{"compound": "F-exchanged hydroxylated monoclinic HfO₂(1̄11) slab with 2.3 terminal and 2.3 bridging OH nm⁻² and 4.6 F nm⁻² in place of OH", "system": "recoil ejection of Hf from the surface, kick along the outward normal to the Hf atom, which has 5 Hf-O and 2 Hf-F bonds to the surface and lies 1.19 Å below the highest atom, 1.31 nm² cell at 0 K, one trajectory after a recoil of 22.85 eV, the departing fragment being the kicked atoms with any ligands that hung on them, less any that have broken away", "method": "r2SCAN molecular dynamics", "restoring (binding) force on the ejecting fragment at 10.35 fs [eV/Å]": 6.18, "restoring (binding) force on the ejecting fragment at 22.14 fs [eV/Å]": 7.97, "restoring (binding) force on the ejecting fragment at 35.44 fs [eV/Å]": 8.23, "restoring (binding) force on the ejecting fragment at 48.32 fs [eV/Å]": 8.53, "restoring (binding) force on the ejecting fragment at 67.9 fs [eV/Å]": 7.77, "restoring (binding) force on the ejecting fragment at 95.57 fs [eV/Å]": 2.30}